DFT results

Q: What does r2SCAN meta-GGA give for Sm3CuGeS7 in P63?
A: The largest coupling of a longitudinal thickness vibration is 11.4 %, the largest longitudinal piezoelectric strain coefficient is 27.9 pC/N, the largest longitudinal piezoelectric stress coefficient is 1.33 C/m², the largest transverse coefficient e31,f of a clamped film is 1.20 C/m², the largest longitudinal piezoelectric voltage coefficient is 140.4 mV m/N and the largest harvesting figure e31,f²/ε is 8.4 GPa.

Q: What does r2SCAN meta-GGA give for the potassium lead fluoride K2PbF6 in P31c?
A: The largest coupling of a longitudinal thickness vibration is 16.3 %, the largest longitudinal piezoelectric strain coefficient is 18.9 pC/N, the largest longitudinal piezoelectric stress coefficient is 0.55 C/m², the largest transverse coefficient e31,f of a clamped film is 0.26 C/m², the largest longitudinal piezoelectric voltage coefficient is 219.9 mV m/N and the largest harvesting figure e31,f²/ε is 1.0 GPa.

Q: What does r²SCAN+rVV10 give for LiAlTe2 in I-42d?
A: The largest coupling of a longitudinal thickness vibration is 0.1 %, the largest longitudinal piezoelectric strain coefficient is 2.0 pC/N, the largest longitudinal piezoelectric stress coefficient is 0.07 C/m², the largest transverse coefficient e31,f of a clamped film is 0.09 C/m², the largest longitudinal piezoelectric voltage coefficient is 30.0 mV m/N and the largest harvesting figure e31,f²/ε is 0.1 GPa.

Q: What does r2SCAN meta-GGA give for the cadmium titanium oxide CdTiO3 in Pna2_1?
A: The largest coupling of a longitudinal thickness vibration is 32.9 %, the largest longitudinal piezoelectric strain coefficient is 49.6 pC/N, the largest longitudinal piezoelectric stress coefficient is 8.15 C/m², the largest transverse coefficient e31,f of a clamped film is 3.67 C/m², the largest longitudinal piezoelectric voltage coefficient is 48.9 mV m/N and the largest harvesting figure e31,f²/ε is 14.3 GPa.

Task: estimate the r2SCAN meta-GGA result for KIO3 in R3c.
Answer: largest coupling of a longitudinal thickness vibration 47.1 %, largest longitudinal piezoelectric strain coefficient 73.6 pC/N, largest longitudinal piezoelectric stress coefficient 1.36 C/m², largest transverse coefficient e31,f of a clamped film 0.58 C/m², largest longitudinal piezoelectric voltage coefficient 436.2 mV m/N and largest harvesting figure e31,f²/ε 2.2 GPa

Task: estimate the r²SCAN+rVV10 result for Cs2NaSbSe4 in I-42m.
Answer: largest coupling of a longitudinal thickness vibration 7.7 %, largest longitudinal piezoelectric stress coefficient 0.35 C/m², largest transverse coefficient e31,f of a clamped film 0.49 C/m², largest harvesting figure e31,f²/ε 3.6 GPa, hydrostatic piezoelectric coefficient 0.0 pC/N and largest coupling of a shear thickness vibration 25.3 %

Q: What does r2SCAN meta-GGA give for the barium neodymium yttrium oxide Ba3Nd2Y2O9 in R32?
A: The largest coupling of a longitudinal thickness vibration is 0.0 %, the largest longitudinal piezoelectric strain coefficient is 0.5 pC/N, the largest longitudinal piezoelectric stress coefficient is 0.05 C/m², the largest transverse coefficient e31,f of a clamped film is 0.19 C/m², the largest longitudinal piezoelectric voltage coefficient is 2.8 mV m/N and the largest harvesting figure e31,f²/ε is 0.2 GPa.

Task: estimate the r²SCAN+rVV10 result for zinc-blende CuCl in F-43m.
Answer: largest coupling of a longitudinal thickness vibration 6.5 %, largest longitudinal piezoelectric strain coefficient 25.5 pC/N, largest longitudinal piezoelectric stress coefficient 0.56 C/m², largest longitudinal piezoelectric voltage coefficient 318.9 mV m/N, hydrostatic piezoelectric coefficient 0.0 pC/N and largest piezoelectric shear coefficient 44.1 pC/N

Task: estimate the r2SCAN meta-GGA result for K2O2 in P-62m.
Answer: largest coupling of a longitudinal thickness vibration 1.0 %, largest longitudinal piezoelectric strain coefficient 6.0 pC/N, largest longitudinal piezoelectric stress coefficient 0.17 C/m², largest transverse coefficient e31,f of a clamped film 0.26 C/m², largest longitudinal piezoelectric voltage coefficient 115.0 mV m/N and largest harvesting figure e31,f²/ε 1.3 GPa

Q: What does r²SCAN+rVV10 give for the lithium zinc iodide Li2ZnI4 in Pmn2_1?
A: The largest coupling of a longitudinal thickness vibration is 1.4 %, the largest longitudinal piezoelectric strain coefficient is 7.6 pC/N, the largest longitudinal piezoelectric stress coefficient is 0.13 C/m², the largest transverse coefficient e31,f of a clamped film is 0.14 C/m², the largest longitudinal piezoelectric voltage coefficient is 154.0 mV m/N and the largest harvesting figure e31,f²/ε is 0.4 GPa.

Task: estimate the r2SCAN meta-GGA result for Na2SrGeO4 in Cmc21.
Answer: largest coupling of a longitudinal thickness vibration 5.6 %, largest longitudinal piezoelectric strain coefficient 14.9 pC/N, largest longitudinal piezoelectric stress coefficient 0.83 C/m², largest transverse coefficient e31,f of a clamped film 1.16 C/m², largest longitudinal piezoelectric voltage coefficient 115.6 mV m/N and largest harvesting figure e31,f²/ε 10.5 GPa

Q: What does r2SCAN meta-GGA give for RbIO3 in R3m?
A: The largest coupling of a longitudinal thickness vibration is 29.1 %, the largest longitudinal piezoelectric strain coefficient is 24.6 pC/N, the largest longitudinal piezoelectric stress coefficient is 1.07 C/m², the largest longitudinal piezoelectric voltage coefficient is 295.4 mV m/N, the hydrostatic piezoelectric coefficient is 26.3 pC/N and the largest piezoelectric shear coefficient is 38.8 pC/N.